DFT results

Within LAK on r2SCAN geometries, an In atom (neighbours O at 2.08, 2.14, 2.21 and 2.30 Å; H at 1.73 Å; nearest metal Zn at 3.23 Å; 1.73 Å from the defect) at interstitial H (charge -1; as H on metal; nearest metals In at 1.7 Å, Ga at 1.9 Å, Ga at 2.9 Å, In at 3.4 Å and In at 3.5 Å) in amorphous-phase InGaZnO<sub>4</sub> (remark: such values missed their lab check, which had only other elements; a learned potential made the glass; usually not the lowest form at this charge) is found to have a C_Q (e²qQ/h) of ¹¹⁵In of -415 MHz and a quadrupolar asymmetry of 0.23.